Computed values

Task: estimate the HSEsol result for Ca on Ga's site next to Cl on O's site in β-Ga2O3 (C2/m) (in its lowest form at each charge) (remark: not checked against measurements).
Answer: lowest eigenvalue of the elastic dipole tensor in charge state 0 (positive for lattice expansion) 22.2 eV, intermediate eigenvalue of the elastic dipole tensor in charge state 0 (positive for lattice expansion) 25.3 eV and largest principal value of the elastic dipole tensor in charge state 0 (positive for lattice expansion) 28.5 eV

Task: estimate the ωB97M-V/C-PCM//B3LYP-D4 result for the aqueous oxidation of the Si-P bond of Si(OH)3-PH2 (a cluster model of phosphorus-doped silicon) by H2O2 (stepwise oxidative pathway, 1 M etchant, 3 added explicit waters) (remark: this method missed its lab check; in ωB97M-V/SMD it lies below a neighboring minimum, so is no barrier from that side).
Answer: Gibbs free energy difference ΔG at 25 °C of transition state 1 (Si-O formation accompanied by H transfer) with respect to the sum of the isolated reactants 75.6 kJ/mol

Q: What does r2SCAN+rVV10 give for a wurtzite AlN(0001) slab between two RuAl(110) contacts held at equal potential (8 cation planes thick, CsCl-type RuAl strained to fit the film, abrupt single-domain model, polarized from bottom to top, with one N moved from the film's outermost layer into the electrode at the top interface, one per 83 Å², neutral cell, planes counted from the interface that the polarization points away from) (remark: not checked against measurements; the electrode is strained by up to 6.2%; an electrode reconstructed)?
A: The Fermi-level density of states of cation layer 7 is 0.0048 per eV per cation and the Fermi-level density of states of cation layer 8 is 0.022 per eV per cation.

Q: What does PBEsol on HSE06 geometries give for an aluminum substitutional on germanium in quartz-type GeO$_{2}$ (q = 0, S = 1/2, approximately C1 symmetry) (remark: HSE06, which gave the structure, may spread the hole too far)?
A: The net unpaired spin on all aluminum atoms combined is -0.01 electrons, the net unpaired spin on all germanium atoms combined is -0.01 electrons and the net unpaired spin on all oxygen atoms combined is 1.02 electrons.